First-principles data

At the r2SCAN+rVV10 level, the reaction MoO2Cl2 → MoO2Cl* + Cl* at a full inhibitor layer of acetylacetone (enol) (bound by Hacac → C5H7O2* + ½ H2; 2.4 per nm²), less one molecule per cell, on Pt (111), bare (A = 1.67 nm² per cell) (remark: not checked against measurements) shows an E$_{TS}$ − E(separated reactants) of -1.85 eV, a ΔE‡ (from the adsorbed state) of 0.09 eV, a ΔE$_{TS}$ = E$_{TS}$(with inhibitor) − E$_{TS}$(without inhibitor), best site on each surface of -0.25 eV and a ΔE, separated reactants → adsorbed products of -1.92 eV.